First-principles data

r²SCAN run on LaZnBiO in #129 finished: field gradient Vzz (O) = -0.082 ×10²¹ V/m², field gradient's asymmetry (O) = 0.00, quadrupole coupling size (O) = 0.051 MHz, highest NQR line (O) = 0.015 MHz
r²SCAN run on Ni6CuGa5 in #65 finished: field gradient Vzz (Cu) = 0.96 ×10²¹ V/m², field gradient's asymmetry (Cu) = 0.41, quadrupole coupling size (Cu) = 5.11 MHz, highest NQR line (Cu) = 2.62 MHz